First-principles data

Q: What does r2SCAN+rVV10 give for Cu₃TeS₃Cl in R3m?
A: The bulk elastic modulus is 64 GPa.

Task: estimate the r2SCAN+rVV10 result for RbYbI₃ in Pnma.
Answer: bulk elastic modulus 17 GPa

Q: What does DFT (PBE) give for TiSiSb in P4/nmm?
A: The bulk elastic modulus is 110 GPa.

Q: What does r2SCAN meta-GGA give for Ti₃NiAl₅ in Imma?
A: The bulk elastic modulus is 129 GPa.

Task: estimate the r2SCAN meta-GGA result for CrB-type SrGe in Cmcm.
Answer: bulk elastic modulus 42 GPa

Q: What does r2SCAN+rVV10 give for Li₂CuO₂ in Immm?
A: The bulk elastic modulus is 104 GPa.

Q: What does r2SCAN meta-GGA give for CaFe₂Co₂B₄ in P4̄ (non-spin-polarized)?
A: The bulk elastic modulus is 218 GPa.

Task: estimate the r2SCAN meta-GGA result for CuAlSe₂ in Pna2₁.
Answer: bulk elastic modulus 71 GPa
As measured, CuAlSe2 (chalcopyrite, I-42d) has a bulk modulus of 84 GPa.

Task: estimate the DFT (PBE) result for VO in Pm-3m (no spin).
Answer: bulk elastic modulus 258 GPa

Task: estimate the r2SCAN+rVV10 result for Cs₃Ag₃BiAs in R3m.
Answer: bulk elastic modulus 20 GPa

Task: estimate the r2SCAN meta-GGA result for Sc₃In₃Sn₄ in Cmmm.
Answer: bulk elastic modulus 66 GPa

Q: What does r2SCAN meta-GGA give for Cs₂HgGeF₆ in Fm3̄m?
A: The bulk elastic modulus is 21 GPa.